Calculated properties

Bi, free-standing 2D crystal by HSE06@PBE => calculated band gap 1.03 eV
ErZn in Pm-3m, on the lattice of LaZn by revPBE => density of states within about 0.2 eV of the Fermi level 8.388 states/eV per atom, mean Fermi velocity 0.487 10⁵ m/s, spin polarisation near the Fermi level -91.87 %, largest spin moment on one atom 2.363 μB